[r2SCAN meta-GGA] molybdenite (molybdenum(IV) sulfide) (No. 194), Ta_Mo–O_S, 2H polytype, experimental lattice constants, charge state -1 (remark: such values missed their lab check, which had only other elements): initial-state chemical shift of the sulfur 2p binding energy for one atom 2.4 Å from the centre of the defect, referenced to the perfect lattice = -0.75 eV, average change in molybdenum 3d binding energy from its perfect-crystal value for 2 atoms 2.4 Å from the defect center (initial-state approximation) = -0.27 eV, average change in sulfur 2p binding energy from its perfect-crystal value for 2 atoms 2.7 Å from the defect center (initial-state approximation) = -0.73 eV, average change in sulfur 2p binding energy from its perfect-crystal value for 2 atoms 3.2 Å from the defect center (initial-state approximation) = -0.69 eV, average change in molybdenum 3d binding energy from its perfect-crystal value for 2 atoms 3.4 Å from the defect center (initial-state approximation) = -0.49 eV, average change in sulfur 2p binding energy from its perfect-crystal value for 2 atoms 3.4 Å from the defect center (initial-state approximation) = -0.43 eV
[r2SCAN meta-GGA] zinc-blende ZnS (No. 216), V_S–V_S, charge state -2 (remark: such values missed their lab check, which had only other elements): initial-state ΔE_B(S 2p) w.r.t. perfect crystal (avg. of 2 atoms at r = 4.9 Å from defect center, higher-valued of 2 site types at this r) = -0.65 eV, average change in sulfur 2p binding energy from its perfect-crystal value for 2 atoms 5.0 Å from the defect center (initial-state approximation) = -0.74 eV